HSE06 run on Ga vacancy near the Si3N4 interface on both polar faces of Al0.25Ga0.75N, 5.8 Å into the Al0.25Ga0.75N from interface 1, the metal face, (0001), of Al0.25Ga0.75N against Si3N4, at a site bonded to 4 N (remark: one site in one model; this method missed its lab check) finished: ET,vert(-2→-3) − EV(Al0.25Ga0.75N) = 3.16 eV, lattice relaxation energy following the vertical -2 → -3 transition = 0.74 eV, ET,vert(-3→-2) − EV(Al0.25Ga0.75N) = 1.83 eV, lattice relaxation energy following the vertical -3 → -2 transition = 0.59 eV, mass-weighted distortion ΔQ (-2/-3) = 1.9 amu^½ Å